Simulation summary

| formula | case | method | remark | result |
|---|---|---|---|---|
| N on O's site near the interface of amorphous Al2O3 on β-Ga2O3(-201) | 1.1 Å into β-Ga2O3 from interface 1 | HISS | one site in one model; the same calculation in HSE06 missed its lab check | charge transition level (CTL) +1/0 with the β-Ga2O3 VBM set to zero 2.17 eV; charge transition level (CTL) 0/-1 with the β-Ga2O3 VBM set to zero 3.73 eV |
| O vacancy near the amorphous SiO2/β-Ga2O3(010) interface | 5.3 Å into β-Ga2O3 from interface 1, site bonded to 3 Ga | TASK | one site in one model; a metastable level in HSE06; the same calculation in HSE06 missed its lab check | charge transition level (CTL) +2/+1 with the β-Ga2O3 VBM set to zero 2.38 eV; charge transition level (CTL) +1/0 with the β-Ga2O3 VBM set to zero 1.91 eV |